Computed values

With HSE, we obtain for GeS2 in R-3m a calculated minimum direct band gap of 1.84 eV.

Calculations on Ca8Mn3N8 in C2/m with r²SCAN yield a magnetic moment per atom of 0.1 Bohr magnetons per atom.

Calculations on Li3NbS4 in P-43m with the Bethe-Salpeter equation (on r²SCAN's bands) yield an Eb^BSE (lowest singlet exciton) of 1.968 eV, an energy of the lowest singlet exciton relative to the lowest triplet of 313.4 meV, a f_osc (first bright exciton, optimal polarization) of 0.6 per nm³, a total oscillator strength density of the lowest-lying bright exciton of 0.58 per nm³, an E(first non-dark singlet) − E(S1) of 299 meV and an energy offset ΔE of the lowest optically bright exciton from the lowest singlet state of 299 meV.

Calculations on YPtGa in Pnma with r²SCAN yield a shear modulus G of 35 GPa and a tensile modulus of 95 GPa.

With r²SCAN, we obtain for orthorhombic Y2TiO5 in Pnma a closest approach in energy of the top valence band to the next lower band around the VBM of 0.00 eV, a smallest principal effective mass of holes of 1.37 m_0, an absolute VBM offset between spin channels of 0.00 eV and an energy separation between the highest and second-highest valence bands at the VBM k-point of 0.02 eV.

With phonons alone in r²SCAN, at 300 K, we obtain for Nb3Cu2 in I4/mmm an electronic mean free path ℓ at T = 300 K from r²SCAN, with any spin–orbit coupling correction included of 6.0 nm and a resistivity due to phonon scattering at 300 K, calculated with the r2SCAN functional and any correction for spin-orbit interaction of 20.51 μΩ-cm.

With r²SCAN, we obtain for BeSiP2 in I-42d an ε∞ (r2SCAN) of 8.67.

With r²SCAN, we obtain for SrCa3O4 in Cmmm a V/N of 15 Å³/atom.